{"compound": "zinc at the Σ5 (001) twist grain boundary in face-centered cubic rhodium", "system": "solute at the Rh site with the most free volume, 1 atom per 0.72 nm²", "method": "DFT-r2SCAN", "remark": "this method missed its lab check", "dopant or impurity segregation energy, bulk Rh substitutional site as zero (negative if trapped) [eV]": -0.21}